DFT results

Calculations on an In atom (bonded to 5 O; 3.43 Å from the defect) at an O vacancy holding one H (charge -1; as H on metal; the missing O was bonded to 2 In and 1 Zn; nearest metals In at 1.6 Å, In at 1.8 Å, Zn at 2.2 Å, Zn at 2.6 Å and In at 3.4 Å) in amorphous InGaZnO4 of low density (5.24 g/cm³) with DFT-r2SCAN (remark: not checked against measurements; a learned potential made the glass; metals trap two of the electrons, and in HSE06 such forms are almost never as stable as charge +1; without the cell's charged background, about 0.2 eV higher per unit of positive charge; with the core hole its sign may differ) yield an In 1s BE shift (initial state only) vs. mean In BE of the defect-free film of 0.01 eV and an initial-state indium 1s core-electron binding energy minus that of the same atom without the defect of 0.01 eV.
With DFT-r2SCAN, we obtain for an In atom (bonded to 5 O; 3.29 Å from the defect) at interstitial H (charge -1; as a hydroxyl; nearest metals Zn at 2.4 Å, In at 2.6 Å, In at 2.6 Å, In at 3.0 Å and In at 3.0 Å) in amorphous oxide with a metal composition of In:Ga:Zn = 4:2:3 (remark: not checked against measurements; a learned potential made the glass; it may ionize in a larger cell; metals trap two of the electrons, and in HSE06 such forms are almost never as stable as charge +1; includes a lasting rearrangement of the glass; without the cell's charged background, about 0.2 eV higher per unit of positive charge; with the core hole its sign may differ) an In 1s BE shift (initial state only) vs. mean In BE of the defect-free film of -0.13 eV and an initial-state indium 1s core-electron binding energy minus that of the same atom without the defect of -0.03 eV.
With DFT-r2SCAN, we obtain for an In atom (bonded to 5 O; to 7 O without the defect; 2.38 Å from the defect) at interstitial H (charge -1; as a hydroxyl; nearest metals In at 2.4 Å, In at 2.5 Å, In at 2.6 Å, In at 2.8 Å and In at 3.1 Å) in In2O3 with an amorphous structure (remark: not checked against measurements; a learned potential made the glass; the structure isn't a minimum in HSE06; metals trap two of the electrons, and in HSE06 such forms are almost never as stable as charge +1; includes a lasting rearrangement of the glass; without the cell's charged background, about 0.2 eV higher per unit of positive charge; with the core hole its sign may differ) an In 1s BE shift (initial state only) vs. mean In BE of the defect-free film of 0.29 eV and an initial-state indium 1s core-electron binding energy minus that of the same atom without the defect of 0.10 eV.
With DFT-r2SCAN, we obtain for an In atom (bonded to 5 O and 1 H; to 5 O without the defect; 1.91 Å from the defect) at interstitial H (charge -1; as H on metal; nearest metals Zn at 1.7 Å, In at 1.9 Å, Zn at 2.5 Å, In at 2.9 Å and Zn at 3.2 Å) in amorphous oxide with a metal composition of In:Ga:Zn = 1:1:4 (remark: not checked against measurements; a learned potential made the glass; usually not the lowest form at this charge; without the cell's charged background, about 0.2 eV higher per unit of positive charge; with the core hole its sign may differ) an In 1s BE shift (initial state only) vs. mean In BE of the defect-free film of -0.24 eV and an initial-state indium 1s core-electron binding energy minus that of the same atom without the defect of -0.15 eV.
Calculations on an In atom (bonded to 6 O; to 5 O without the defect; 2.13 Å from the defect) at an O vacancy (charge +2; the missing O was bonded to 2 In and 1 Zn; nearest metals In at 2.1 Å, Zn at 2.2 Å, In at 2.6 Å, In at 3.3 Å and In at 3.4 Å) in amorphous oxide with a metal composition of In:Ga:Zn = 10:1:1 with DFT-r2SCAN (remark: not checked against measurements; a learned potential made the glass; without the cell's charged background, about 0.2 eV higher per unit of positive charge; with the core hole its sign may differ) yield an In 1s BE shift (initial state only) vs. mean In BE of the defect-free film of 0.21 eV and an initial-state indium 1s core-electron binding energy minus that of the same atom without the defect of 0.23 eV.
With DFT-r2SCAN, we obtain for an In atom (bonded to 6 O; 2.78 Å from the defect) at interstitial H (charge -1; as a hydroxyl; nearest metals In at 2.8 Å, In at 2.8 Å, In at 2.9 Å, In at 3.0 Å and In at 3.1 Å) in amorphous oxide with a metal composition of In:Ga:Zn = 2:1:1 (remark: not checked against measurements; a learned potential made the glass; it may ionize in a larger cell; metals trap two of the electrons, and in HSE06 such forms are almost never as stable as charge +1; includes a lasting rearrangement of the glass; without the cell's charged background, about 0.2 eV higher per unit of positive charge; with the core hole its sign may differ) an In 1s BE shift (initial state only) vs. mean In BE of the defect-free film of 0.16 eV and an initial-state indium 1s core-electron binding energy minus that of the same atom without the defect of -0.33 eV.
Calculations on an In atom (bonded to 6 O; 3.43 Å from the defect) at interstitial H (charge -1; as H on metal; nearest metals In at 1.8 Å, In at 1.9 Å, Ga at 2.7 Å, Ga at 3.2 Å and In at 3.4 Å) in amorphous oxide with a metal composition of In:Ga:Zn = 2:2:1 with DFT-r2SCAN (remark: not checked against measurements; a learned potential made the glass; usually not the lowest form at this charge; without the cell's charged background, about 0.2 eV higher per unit of positive charge; with the core hole its sign may differ) yield an In 1s BE shift (initial state only) vs. mean In BE of the defect-free film of -0.83 eV and an initial-state indium 1s core-electron binding energy minus that of the same atom without the defect of -0.05 eV.
With DFT-r2SCAN, we obtain for an In atom (bonded to 5 O; 3.04 Å from the defect) at interstitial H (charge -1; as H on metal; nearest metals Zn at 1.7 Å, Zn at 1.7 Å, In at 2.6 Å, Zn at 2.8 Å and Zn at 3.0 Å) in amorphous In-Zn oxide (In:Zn = 1:3) (remark: not checked against measurements; a learned potential made the glass; usually not the lowest form at this charge; includes a lasting rearrangement of the glass; without the cell's charged background, about 0.2 eV higher per unit of positive charge; with the core hole its sign may differ) an In 1s BE shift (initial state only) vs. mean In BE of the defect-free film of -0.32 eV and an initial-state indium 1s core-electron binding energy minus that of the same atom without the defect of 0.11 eV.
With DFT-r2SCAN, we obtain for an In atom (bonded to 5 O; 3.74 Å from the defect) at an O vacancy (charge +2; the missing O was bonded to 1 In and 2 Ga; nearest metals In at 2.2 Å, Ga at 2.2 Å, Ga at 2.3 Å, In at 3.4 Å and Zn at 3.4 Å) in amorphous oxide with a metal composition of In:Ga:Zn = 2:3:1 (remark: not checked against measurements; a learned potential made the glass; without the cell's charged background, about 0.2 eV higher per unit of positive charge; with the core hole its sign may differ) an In 1s BE shift (initial state only) vs. mean In BE of the defect-free film of 0.05 eV and an initial-state indium 1s core-electron binding energy minus that of the same atom without the defect of -0.02 eV.
With DFT-r2SCAN, we obtain for an In atom (bonded to 6 O; to 5 O without the defect; 3.32 Å from the defect) at interstitial H (charge +1; as a hydroxyl; nearest metals Zn at 2.3 Å, In at 2.6 Å, Ga at 2.7 Å, In at 2.7 Å and In at 2.9 Å) in amorphous In-Ga-Zn oxide (In:Ga:Zn = 4:1:1) (remark: not checked against measurements; a learned potential made the glass; includes a lasting rearrangement of the glass; without the cell's charged background, about 0.2 eV higher per unit of positive charge; with the core hole its sign may differ) an In 1s BE shift (initial state only) vs. mean In BE of the defect-free film of 0.36 eV and an initial-state indium 1s core-electron binding energy minus that of the same atom without the defect of 0.27 eV.
Calculations on an In atom (bonded to 5 O; 3.54 Å from the defect) at interstitial H (charge -1; as a hydroxyl; nearest metals Zn at 2.4 Å, Zn at 2.4 Å, Zn at 2.5 Å, In at 2.8 Å and In at 2.9 Å) in amorphous oxide with a metal composition of In:Ga:Zn = 3:1:2 with DFT-r2SCAN (remark: not checked against measurements; a learned potential made the glass; metals trap two of the electrons, and in HSE06 such forms are almost never as stable as charge +1; without the cell's charged background, about 0.2 eV higher per unit of positive charge; with the core hole its sign may differ) yield an In 1s BE shift (initial state only) vs. mean In BE of the defect-free film of -0.08 eV and an initial-state indium 1s core-electron binding energy minus that of the same atom without the defect of 0.16 eV.
Calculations on an In atom (neighbours O at 2.05, 2.14, 2.19, 2.22, 2.25 and 2.36 Å; nearest metal Zn at 3.01 Å; 2.95 Å from the defect) at interstitial H (charge +1; as a hydroxyl; nearest metals Zn at 2.4 Å, Zn at 2.6 Å, Zn at 2.9 Å, In at 2.9 Å and In at 3.4 Å) in amorphous oxide with a metal composition of In:Ga:Zn = 1:1:2 with DFT-r2SCAN (remark: not checked against measurements; a learned potential made the glass; without the cell's charged background, about 0.2 eV higher per unit of positive charge; with the core hole its sign may differ) yield an In 1s BE shift (initial state only) vs. mean In BE of the defect-free film of 0.22 eV and an initial-state indium 1s core-electron binding energy minus that of the same atom without the defect of 0.47 eV.
Calculations on an In atom (bonded to 5 O and 1 H; to 5 O without the defect; 2.09 Å from the defect) at interstitial H (charge -1; as H on metal; nearest metals Zn at 1.6 Å, In at 2.1 Å, In at 2.3 Å, Zn at 2.6 Å and Zn at 3.1 Å) in amorphous In-Zn oxide (In:Zn = 1:1) with DFT-r2SCAN (remark: not checked against measurements; a learned potential made the glass; usually not the lowest form at this charge; includes a lasting rearrangement of the glass; without the cell's charged background, about 0.2 eV higher per unit of positive charge; with the core hole its sign may differ) yield an In 1s BE shift (initial state only) vs. mean In BE of the defect-free film of 0.58 eV and an initial-state indium 1s core-electron binding energy minus that of the same atom without the defect of 0.43 eV.
With DFT-r2SCAN, we obtain for an In atom (bonded to 6 O; 2.59 Å from the defect) at interstitial H (charge -1; as a hydroxyl; nearest metals Zn at 2.4 Å, Ga at 2.5 Å, In at 2.6 Å, In at 2.7 Å and In at 2.8 Å) in amorphous oxide with a metal composition of In:Ga:Zn = 5:1:3 (remark: not checked against measurements; a learned potential made the glass; metals trap two of the electrons, and in HSE06 such forms are almost never as stable as charge +1; without the cell's charged background, about 0.2 eV higher per unit of positive charge; with the core hole its sign may differ) an In 1s BE shift (initial state only) vs. mean In BE of the defect-free film of 0.09 eV and an initial-state indium 1s core-electron binding energy minus that of the same atom without the defect of -0.15 eV.
With DFT-r2SCAN, we obtain for an In atom (bonded to 5 O; to 6 O without the defect; 3.87 Å from the defect) at an O vacancy (charge 0; the missing O was bonded to 3 In; nearest metals In at 1.7 Å, In at 2.0 Å, In at 2.6 Å, Zn at 3.3 Å and In at 3.6 Å) in amorphous oxide with a metal composition of In:Ga:Zn = 3:1:1 (remark: not checked against measurements; a learned potential made the glass; with the core hole its sign may differ) an In 1s BE shift (initial state only) vs. mean In BE of the defect-free film of 0.19 eV and an initial-state indium 1s core-electron binding energy minus that of the same atom without the defect of 0.03 eV.
Calculations on an In atom (with a share of the trapped electrons; neighbours O at 2.14, 2.16, 2.20 and 2.34 Å; nearest metal In at 3.08 Å; 3.84 Å from the defect) at interstitial H (charge -1; as a hydroxyl; nearest metals In at 2.7 Å, In at 2.8 Å, In at 2.8 Å, In at 2.8 Å and In at 2.9 Å) in amorphous In-Zn oxide (In:Zn = 5:1) with DFT-r2SCAN (remark: not checked against measurements; a learned potential made the glass; metals trap two of the electrons, and in HSE06 such forms are almost never as stable as charge +1; includes a lasting rearrangement of the glass; without the cell's charged background, about 0.2 eV higher per unit of positive charge; with the core hole its sign may differ) yield an In 1s BE shift (initial state only) vs. mean In BE of the defect-free film of 0.48 eV and an initial-state indium 1s core-electron binding energy minus that of the same atom without the defect of 0.28 eV.